Relaxed structures from a DFT study of Ge on P's site at the P core of the 90° Shockley partial in InP (F-43m)

They can include metastable forms and reference structures, such as a clean host or a free molecule. Learned potentials proposed many of the starting structures, and made any amorphous part.

The defect in the dipole's cell (GeIn288P287, charge -1), relaxed in r2SCAN:
576
Lattice="20.4103 -20.5032 0.021 22.9027 20.5032 -0.0398 0 0 16.707" pbc="T T T"
P 11.427 -10.665 0.027
P 21.139 -7.263 0.003
P 28.302 -7.271 -0.001
In 8.948 -6.368 0.015
In 23.548 -6.401 0
In 30.701 -6.434 0.021
P 30.78 -3.867 0.008
P 37.687 -3.926 0.001
P 8.85 -3.812 0.014
P 23.697 -3.841 -0.003
In 3.958 -2.984 0.004
In 18.933 -2.982 -0.003
P 19.368 -0.449 -0.009
In 1.103 0.424 0.002
In 8.182 0.403 0.034
P 36.875 2.941 -0.008
P 22.075 2.992 -0.012
In 17.381 3.905 -0.007
In 24.493 3.868 -0.014
P 17.444 6.447 0.003
P 24.6 6.42 -0.009
P 31.886 6.361 0.04
In 19.838 7.288 -0.01
In 27.019 7.268 -0.002
In 34.307 7.256 -0.006
P 12.635 9.789 -0.012
P 19.836 9.838 0.005
P 27.054 9.829 -0.008
In 15.028 10.626 0.036
In 22.238 10.691 -0.002
In 29.471 10.683 0.007
P 29.439 13.247 -0.016
P 22.175 13.253 -0.014
In 17.387 14.027 -0.003
In 24.583 14.097 -0.026
In 19.632 17.503 -0.027
P 3.528 -0.444 0.065
In 31.867 3.784 0.114
P 14.999 13.176 0.089
In 14.549 0.596 0.195
In 33.182 -3.087 0.286
P 33.928 -0.614 0.9
In 12.058 0.594 1.46
P 35.999 -0.625 1.742
P 12.755 -3.716 1.928
In 12.672 -6.295 2.03
P 30.053 -0.501 2.006
In 25.393 0.445 1.99
In 40.844 0.454 2.04
P 11.426 3.038 2.011
In 6.752 3.891 2.031
In 13.789 3.942 2.046
In 9.062 7.276 2.029
In 23.22 17.507 2.049
P 22.835 20.057 2.046
P 17.621 -17.501 2.089
In 20.034 -16.647 2.094
P 19.911 -14.093 2.092
P 27.078 -14.064 2.066
In 15.031 -13.263 2.098
In 22.318 -13.243 2.091
P 15.044 -10.684 2.093
P 22.285 -10.686 2.088
P 29.438 -10.685 2.076
In 31.847 -9.902 2.088
In 10.216 -9.76 2.116
In 17.469 -9.821 2.095
In 24.684 -9.825 2.088
P 31.838 -7.363 2.093
P 17.521 -7.255 2.099
P 24.721 -7.27 2.086
P 10.232 -7.174 2.102
In 19.947 -6.402 2.092
In 27.122 -6.43 2.085
P 27.23 -3.873 2.076
P 5.218 -3.819 2.106
P 20.102 -3.842 2.096
In 36.509 -3.139 2.102
In 22.526 -2.965 2.079
In 29.624 -3.042 2.094
In 7.641 -2.918 2.141
In 15.282 -2.924 2.058
P 15.911 -0.439 2.116
P 22.951 -0.426 2.057
In 4.778 0.426 2.131
In 18.284 0.431 2.107
P 4.388 2.974 2.07
P 18.511 2.986 2.082
P 25.712 2.99 2.062
In 35.543 3.725 2.08
In 28.164 3.827 2.072
In 20.904 3.861 2.083
P 35.51 6.321 2.069
P 21.006 6.416 2.085
P 28.245 6.393 2.082
P 13.841 6.476 2.081
In 30.676 7.242 2.132
In 16.248 7.265 2.093
In 23.411 7.281 2.084
P 16.237 9.811 2.115
P 23.437 9.839 2.082
P 30.71 9.823 2.096
In 18.631 10.661 2.093
In 25.847 10.693 2.081
P 18.579 13.217 2.094
P 25.807 13.258 2.071
In 20.968 14.087 2.076
In 28.223 14.122 2.076
P 20.829 16.646 2.058
In 34.219 -6.54 2.222
P 7.233 -0.378 2.252
P 33.035 2.885 2.251
P 34.16 -4 2.408
In 32.353 0.417 2.653
P 12.322 -0.418 3.853
In 28.832 0.429 4.038
In 37.078 0.431 3.992
In 11.643 -2.882 4.087
P 26.452 -0.45 4.125
P 39.556 -0.428 4.055
P 14.926 2.974 4.119
P 7.874 3.103 4.141
In 39.287 3.842 4.131
In 10.265 3.936 4.109
P 10.254 6.478 4.118
P 24.432 16.645 4.142
In 19.631 17.535 4.13
P 21.224 -17.519 4.181
In 23.626 -16.663 4.183
P 16.276 -14.102 4.181
P 23.504 -14.109 4.179
In 25.899 -13.255 4.172
In 18.697 -13.246 4.179
P 11.431 -10.676 4.191
P 18.679 -10.686 4.178
P 25.85 -10.702 4.175
In 28.247 -9.877 4.171
In 13.84 -9.763 4.17
In 21.092 -9.832 4.176
P 21.142 -7.273 4.174
P 28.247 -7.335 4.176
P 13.865 -7.179 4.15
In 30.659 -6.595 4.189
In 16.314 -6.361 4.182
In 23.546 -6.405 4.171
In 9.027 -6.237 4.194
P 30.64 -4.071 4.168
P 37.698 -3.9 4.202
P 16.435 -3.799 4.189
P 23.689 -3.85 4.165
P 9.065 -3.63 4.199
In 3.933 -2.996 4.186
In 18.902 -2.961 4.178
In 26.094 -2.993 4.16
P 3.533 -0.45 4.175
P 19.367 -0.431 4.234
In 1.13 0.431 4.151
In 14.719 0.403 4.193
In 21.797 0.442 4.177
P 29.36 2.947 4.182
P 22.09 2.991 4.166
P 36.847 2.975 4.15
In 17.316 3.835 4.163
In 24.51 3.86 4.155
P 17.41 6.393 4.18
P 24.617 6.419 4.167
P 31.882 6.353 4.243
In 34.31 7.24 4.163
In 12.652 7.286 4.168
In 19.808 7.255 4.177
In 27.034 7.283 4.167
P 12.628 9.826 4.171
P 19.821 9.811 4.175
P 27.081 9.852 4.167
In 15.037 10.614 4.206
In 22.224 10.675 4.164
In 29.501 10.731 4.175
P 22.166 13.237 4.162
P 29.508 13.314 4.16
In 17.389 14.045 4.188
In 24.572 14.085 4.162
In 31.85 3.776 4.332
P 15.02 13.155 4.262
In 8.358 0.583 4.38
In 32.926 -3.125 4.49
P 32.253 -0.636 5.129
In 10.844 0.588 5.649
P 30.175 -0.632 5.95
P 36.118 -0.5 6.137
In 40.815 0.433 6.147
In 29.583 -3.126 6.24
In 25.365 0.45 6.241
P 11.431 3.036 6.173
P 25.699 2.987 6.244
In 13.822 3.857 6.222
In 28.13 3.86 6.243
P 13.833 6.413 6.237
In 9.065 7.272 6.22
P 23.424 9.834 6.234
P 25.799 13.238 6.248
In 20.965 14.111 6.243
In 28.211 14.099 6.245
P 20.824 16.67 6.218
In 23.219 17.521 6.23
P 22.845 20.075 6.194
P 17.597 -17.516 6.262
In 20.017 -16.662 6.267
P 19.9 -14.104 6.27
P 27.08 -14.068 6.274
In 22.31 -13.253 6.269
In 15.071 -13.219 6.269
P 15.056 -10.653 6.256
P 22.276 -10.694 6.268
P 29.446 -10.684 6.261
In 31.85 -9.881 6.29
In 10.227 -9.763 6.277
In 17.481 -9.812 6.264
In 24.675 -9.832 6.26
P 17.532 -7.253 6.256
P 24.706 -7.278 6.263
P 31.843 -7.339 6.3
P 10.236 -7.176 6.277
In 27.109 -6.454 6.266
In 19.955 -6.403 6.261
In 12.673 -6.296 6.263
P 27.191 -3.901 6.262
P 5.199 -3.847 6.264
P 20.108 -3.849 6.254
P 12.745 -3.712 6.268
In 22.531 -2.977 6.256
In 36.506 -3.05 6.278
In 7.609 -2.923 6.265
In 15.251 -2.909 6.3
P 6.989 -0.434 6.315
P 22.958 -0.442 6.26
In 4.62 0.421 6.297
In 18.125 0.437 6.309
P 4.38 2.981 6.257
P 18.488 2.98 6.256
In 20.895 3.849 6.253
In 35.634 3.849 6.28
In 6.754 3.885 6.256
P 21.003 6.406 6.262
P 28.235 6.416 6.264
P 35.556 6.408 6.255
In 16.23 7.245 6.272
In 23.411 7.277 6.263
In 30.662 7.27 6.305
P 16.221 9.794 6.289
P 30.72 9.842 6.261
In 18.615 10.646 6.261
In 25.838 10.672 6.264
P 18.587 13.202 6.261
In 34.236 -6.533 6.369
P 15.663 -0.374 6.416
P 33.217 2.942 6.433
P 34.188 -3.987 6.486
In 33.841 0.467 6.824
P 10.575 -0.434 8.026
In 29.128 0.439 8.192
In 37.356 0.406 8.17
In 25.893 -13.205 8.346
P 25.871 -10.655 8.35
In 28.275 -9.824 8.346
P 13.897 -7.227 8.328
In 16.336 -6.394 8.35
P 16.487 -3.841 8.345
P 23.696 -3.84 8.349
In 18.932 -2.985 8.349
In 26.103 -2.963 8.343
In 11.271 -2.902 8.258
P 19.367 -0.455 8.344
P 39.74 -0.451 8.281
P 26.646 -0.438 8.26
In 21.771 0.441 8.328
P 36.875 2.939 8.347
P 7.932 2.983 8.321
P 22.075 2.983 8.343
P 29.39 2.978 8.312
P 15.002 3.106 8.334
In 10.293 3.892 8.274
In 17.378 3.905 8.349
In 24.497 3.854 8.329
In 39.289 3.855 8.325
P 10.254 6.439 8.301
P 24.604 6.39 8.342
In 12.657 7.246 8.326
In 34.304 7.257 8.347
P 12.644 9.789 8.34
P 19.823 9.842 8.334
P 27.087 9.835 8.341
In 22.237 10.698 8.346
In 29.487 10.684 8.349
P 22.167 13.27 8.316
P 29.447 13.25 8.339
In 24.581 14.094 8.344
P 24.452 16.66 8.315
In 19.637 17.494 8.324
P 21.215 -17.521 8.357
In 23.613 -16.66 8.361
P 16.278 -14.089 8.362
P 23.509 -14.1 8.357
In 18.699 -13.237 8.361
P 11.422 -10.663 8.375
P 18.675 -10.676 8.358
In 13.845 -9.796 8.352
In 21.09 -9.824 8.356
P 21.138 -7.263 8.356
P 28.303 -7.269 8.355
In 8.952 -6.364 8.368
In 23.547 -6.4 8.353
In 30.702 -6.434 8.377
P 30.781 -3.867 8.363
P 37.691 -3.931 8.353
P 8.854 -3.808 8.368
In 3.96 -2.98 8.361
P 3.53 -0.44 8.42
In 1.105 0.426 8.356
In 8.185 0.408 8.385
P 17.445 6.446 8.357
P 31.882 6.364 8.393
In 19.841 7.293 8.36
In 27.007 7.277 8.352
In 15.041 10.622 8.387
P 15.006 13.173 8.441
In 17.397 14.02 8.352
In 14.547 0.594 8.548
In 31.863 3.786 8.466
In 33.184 -3.088 8.642
P 33.93 -0.616 9.256
In 12.057 0.595 9.815
P 36.002 -0.629 10.096
P 12.754 -3.717 10.281
In 25.391 0.444 10.344
P 17.621 -17.504 10.443
In 20.033 -16.648 10.448
P 19.911 -14.093 10.446
P 27.081 -14.062 10.419
In 22.318 -13.243 10.444
P 15.039 -10.684 10.447
P 22.285 -10.685 10.441
P 29.446 -10.683 10.43
In 31.856 -9.903 10.441
In 17.465 -9.822 10.448
In 24.684 -9.824 10.441
P 31.844 -7.363 10.446
P 24.721 -7.268 10.439
In 19.945 -6.404 10.446
In 27.121 -6.426 10.438
In 12.672 -6.295 10.383
P 27.228 -3.868 10.429
P 20.101 -3.844 10.45
In 22.525 -2.967 10.433
In 29.622 -3.039 10.447
In 15.279 -2.929 10.412
P 30.051 -0.498 10.36
P 22.95 -0.43 10.411
In 40.844 0.449 10.393
P 4.39 2.977 10.424
P 11.425 3.038 10.365
P 18.497 2.968 10.435
P 25.71 2.985 10.416
In 35.541 3.725 10.434
In 20.888 3.843 10.436
In 28.158 3.833 10.426
In 6.754 3.894 10.384
In 13.788 3.942 10.399
P 35.506 6.322 10.422
P 21 6.38 10.439
P 28.239 6.398 10.435
P 13.841 6.475 10.434
In 9.065 7.277 10.382
In 16.249 7.264 10.446
In 23.405 7.28 10.438
Ge 23.441 9.841 10.436
P 30.714 9.827 10.45
In 18.649 10.652 10.446
In 25.854 10.697 10.435
P 18.589 13.211 10.447
P 25.838 13.276 10.425
In 20.982 14.078 10.429
In 28.234 14.143 10.43
P 20.833 16.642 10.411
In 23.222 17.507 10.403
P 22.836 20.058 10.399
In 15.028 -13.263 10.452
In 10.217 -9.76 10.47
P 17.519 -7.256 10.453
P 10.234 -7.173 10.456
P 5.232 -3.799 10.46
In 36.515 -3.143 10.456
In 7.651 -2.905 10.495
P 15.904 -0.445 10.47
In 4.782 0.429 10.484
In 18.277 0.419 10.46
In 30.669 7.247 10.485
P 16.246 9.81 10.468
In 34.227 -6.544 10.575
P 7.24 -0.367 10.605
P 33.032 2.887 10.604
P 34.165 -4.003 10.762
In 32.351 0.419 11.005
P 12.32 -0.418 12.208
In 37.081 0.429 12.345
In 11.644 -2.882 12.442
P 39.558 -0.435 12.409
In 28.83 0.432 12.392
P 21.225 -17.518 12.534
In 23.627 -16.663 12.537
P 16.275 -14.102 12.533
P 23.505 -14.108 12.532
In 25.9 -13.254 12.525
In 18.696 -13.246 12.532
P 11.426 -10.675 12.549
P 18.678 -10.686 12.531
P 25.852 -10.702 12.527
In 28.249 -9.876 12.522
In 13.837 -9.764 12.526
In 21.091 -9.832 12.529
P 21.141 -7.273 12.528
P 28.248 -7.334 12.527
P 13.863 -7.18 12.505
In 30.661 -6.595 12.54
In 16.313 -6.363 12.537
In 23.545 -6.404 12.525
In 9.03 -6.233 12.549
P 30.641 -4.071 12.519
P 16.434 -3.801 12.543
P 23.688 -3.849 12.52
In 3.934 -2.992 12.536
In 18.901 -2.964 12.532
In 26.092 -2.989 12.515
P 3.535 -0.446 12.527
P 26.449 -0.445 12.484
In 1.131 0.432 12.503
In 14.717 0.402 12.547
In 21.796 0.437 12.531
P 29.356 2.95 12.536
P 14.923 2.973 12.473
P 22.09 2.982 12.518
P 36.846 2.973 12.503
P 7.875 3.107 12.496
In 17.313 3.835 12.515
In 24.513 3.846 12.519
In 39.286 3.841 12.484
In 10.267 3.938 12.464
P 17.41 6.391 12.534
P 24.622 6.389 12.523
P 10.256 6.48 12.472
In 34.307 7.241 12.517
In 12.654 7.287 12.521
In 19.811 7.26 12.514
In 27.024 7.292 12.52
P 12.638 9.827 12.527
P 27.114 9.858 12.525
In 22.221 10.68 12.522
In 29.517 10.732 12.541
P 22.158 13.253 12.539
P 29.516 13.318 12.512
In 17.399 14.038 12.54
In 24.569 14.082 12.499
P 24.435 16.647 12.495
In 19.637 17.527 12.485
P 37.701 -3.905 12.558
P 9.069 -3.626 12.554
P 19.365 -0.436 12.588
P 31.879 6.356 12.596
P 19.808 9.814 12.553
In 15.05 10.611 12.562
P 15.027 13.152 12.617
In 8.359 0.59 12.736
In 31.846 3.778 12.685
In 32.927 -3.126 12.841
P 32.253 -0.636 13.481
In 10.844 0.588 14.006
P 30.175 -0.632 14.302
P 36.118 -0.5 14.49
In 40.815 0.433 14.5
P 11.431 3.037 14.529
P 22.845 20.074 14.546
P 17.597 -17.516 14.615
In 20.017 -16.662 14.62
P 19.9 -14.104 14.623
P 27.08 -14.068 14.628
In 22.31 -13.253 14.622
In 15.071 -13.219 14.622
P 15.056 -10.653 14.61
P 22.276 -10.694 14.62
P 29.446 -10.684 14.613
In 31.851 -9.881 14.64
In 10.228 -9.763 14.64
In 17.481 -9.812 14.618
In 24.674 -9.832 14.612
P 17.532 -7.254 14.61
P 24.706 -7.278 14.616
P 10.236 -7.176 14.633
In 27.109 -6.454 14.617
In 19.956 -6.403 14.615
In 12.673 -6.296 14.618
P 27.191 -3.901 14.615
P 5.199 -3.847 14.615
P 20.108 -3.849 14.609
P 12.744 -3.713 14.623
In 29.583 -3.126 14.592
In 22.531 -2.977 14.612
In 36.506 -3.05 14.628
In 7.608 -2.923 14.617
P 22.958 -0.442 14.617
In 25.365 0.45 14.605
P 4.379 2.981 14.612
P 18.488 2.98 14.607
P 25.699 2.987 14.617
In 20.895 3.849 14.598
In 35.634 3.849 14.632
In 6.754 3.885 14.612
In 13.822 3.857 14.576
In 28.13 3.859 14.6
P 13.833 6.413 14.593
P 21.004 6.406 14.607
P 28.235 6.416 14.615
P 35.556 6.408 14.607
In 16.23 7.246 14.622
In 9.065 7.272 14.574
In 23.412 7.277 14.593
P 23.424 9.834 14.631
P 30.721 9.841 14.634
In 18.615 10.645 14.624
In 25.838 10.672 14.594
P 18.588 13.202 14.625
P 25.798 13.238 14.592
In 20.965 14.111 14.607
In 28.21 14.099 14.59
P 20.823 16.671 14.586
In 23.219 17.521 14.578
P 31.843 -7.339 14.652
In 34.236 -6.532 14.719
In 15.25 -2.909 14.654
P 6.989 -0.433 14.667
In 4.62 0.421 14.651
In 18.125 0.436 14.66
In 30.662 7.269 14.662
P 16.221 9.795 14.659
P 34.188 -3.987 14.838
P 15.664 -0.374 14.77
P 33.217 2.942 14.784
In 33.841 0.467 15.175
P 10.573 -0.436 16.383
In 29.131 0.436 16.546
In 37.354 0.408 16.523
In 11.268 -2.904 16.613
P 26.65 -0.443 16.618
P 39.739 -0.444 16.635
In 10.292 3.89 16.629
P 21.214 -17.522 16.711
In 23.612 -16.661 16.715
P 16.279 -14.088 16.714
P 23.508 -14.101 16.71
In 18.7 -13.237 16.714
In 25.892 -13.205 16.7
P 18.677 -10.676 16.711
P 25.869 -10.656 16.702
In 13.849 -9.796 16.708
In 21.091 -9.823 16.709
In 28.273 -9.825 16.697
P 13.898 -7.227 16.682
In 16.337 -6.392 16.704
P 16.488 -3.839 16.699
In 26.105 -2.967 16.698
In 21.772 0.446 16.682
P 7.931 2.979 16.677
P 29.395 2.975 16.666
P 15.005 3.108 16.688
In 39.29 3.856 16.677
P 10.252 6.438 16.655
In 12.654 7.246 16.68
P 24.449 16.658 16.667
